DFT results

formula  symmetry  method  result
Sc₂CO  C2/c  r²SCAN  Sc 3d electron count per atom (filled states) 1.6; band center ε_3d − EF of occupied Sc states -2.86 eV; C 2p electron count per atom (filled states) 3.5; band center ε_2p − EF of occupied C states -1.63 eV; O 2p electron count per atom (filled states) 5.0; band center ε_2p − EF of occupied O states -5.06 eV
KLiWBr₆  P3̄1c  r2SCAN+U+rVV10  K 3p electron count per atom (filled states) 6.0; potassium 3p band centre (filled states only, valence band top at zero) -12.47 eV; W 5d electron count per atom (filled states) 4.3; Br 4p electron count per atom (filled states) 5.5; bromine 4p band centre (filled states only, valence band top at zero) -2.02 eV
La₃Rh₂Zn₉  Immm  r²SCAN  bare intraband plasma frequency ħω_p 3.43 eV; minimum unscreened plasma energy over polarizations 2.67 eV; lowest plasmon energy 12.84 eV; −ε1/ε2 at 633 nm 0.57; opaque-surface solar absorptance α_sol 34 %; visible light transmittance of a 10 nm film 29 %
Cs₂PtSb₂  Cmcm  r2SCAN+rVV10  VB1–VB2 splitting 0.00 eV
Ca5Al2Si3O14  C2/c  r²SCAN  K 172 GPa
ordered Y₂Te₂.₅Se₀.₅  C2/m  r2SCAN+rVV10  onset of interband transitions 1.81 eV; opaque-surface solar absorptance α_sol 68 %; visible light transmittance of a 10 nm film 38 %; hyperbolic bandwidth 0.00 eV; average interband contribution to Im(ε) in the 800–2500 nm range 0.11
Ba₂In₃Sn₂  C2/m  r²SCAN  color coordinate L* 80; a* (CIELAB colour) 0.00; b* coordinate in CIELAB colour space -3; colour coordinate C* (CIELAB) 3
Ag₂Zn₃Al₃  R32  r²SCAN  heat of formation 0.01 eV per atom